Simulation summary

When silicon-site magnesium in 4H-SiC (4H polytype, charge +1, spin 3/2, on the quasi-cubic site of Si, about C3v symmetry, nucleus: C with 4 Si at 1.88 to 1.90 Å, 2.93 Å from the atom with the most spin, mean of 3 alike) is calculated with r2SCAN on HSE06 geometries (remark: in a test radical the isotropic part was over 25% off the all-electron value), the isotropic ¹³C hyperfine coupling constant is 4.76 MHz and the anisotropic ¹³C HFC A_aniso (A∥ = A_iso + 2A_aniso) is 2.02 MHz.